HSE06 on r2SCAN geometries gives an O atom (bonded to 1 In, 1 Ga and 2 Zn at 1.90 to 2.21 Å) in amorphous In-Ga-Zn oxide (In:Ga:Zn = 1:2:1) (defect-free, quenched sample 4) (remark: such values missed their lab check; a learned potential made the glass) a ¹⁷O C_Q of 2.86 MHz.